| crystal | case | functional | remark | result |
|---|---|---|---|---|
| amorphous Al2O3 with 7.2 OH per nm² | reaction O-H* + WF6 → O-WF5* + HF at a full inhibitor layer of bis(dimethylamino)dimethylsilane (bound by SiMe2(NMe2)2 + H* → SiC4H12N* + C2H7N; 1.8 per nm²), 1.11 nm² cell | r²SCAN+rVV10 | one patch of a glass that a learned potential made; the slab has a lower form | H–F distance between the reacting atoms in the transition state 1.11 Å; W–O distance between the reacting atoms in the transition state 1.89 Å; O–H distance between the reacting atoms in the transition state 1.27 Å; W–F distance between the reacting atoms in the transition state 2.18 Å |
| amorphous SiO2 surface with an OH density of 4.1 nm⁻² | reaction O-H* + MoF6 → O-MoF5* + HF at a full inhibitor layer of ethanol (bound by EtOH + OH* → C2H5O* + H2O; 3.4 per nm²), less one molecule per cell,, surface cell area 1.45 nm² | r²SCAN+rVV10 | one patch of a glass that a learned potential made; the slab has a lower form | H–F distance between the reacting atoms in the transition state 1.29 Å; Mo–O distance between the reacting atoms in the transition state 2.01 Å; shortest of 3 reacting O–H distances in the TS geometry 1.03 Å; TS O–H distance (reacting, longest of 3) 1.46 Å; Mo–F distance between the reacting atoms in the transition state 2.08 Å |